A surface O atom (bonded to Si, and to B of the adsorbate; level with the adsorbate-free surface's top heavy atom) beside reacted BCl3 (split into BCl2 (on O) and Cl (on Si)) on amorphous SiO₂ surface at a coverage of 4.1 F atoms per nm² (coverage 0.69 per nm²) was studied in r2SCAN+rVV10 (remark: one small patch, and a learned potential made the glass; the surface is metastable, as it has a lower form; other products may be lower), where its length of the O–Si bond equals 1.62 Å and its d(O–B_ads) equals 1.34 Å.